{"formula": "α-cristobalite SiO2(101) slab bearing 4.9 single silanols (≡Si-OH) per square nanometer of surface", "case": "band of the torsion of OH bonded to Si (one mode per cell) at the reacting site before the step O-Ru(C5H5)(CO)2* + H2O → O-Ru(OH)(CO)2* + CpH (earlier: RuCpEt(CO)2 binds at O-H and loses Et as C2H6), in-plane cell area of 1.6 nm²", "xc": "r2SCAN+rVV10", "remark": "not checked against measurements; less sure, as it couples to atoms that were held", "absolute IR intensity A per cell (E-field perpendicular to the surface) [km/mol]": 10}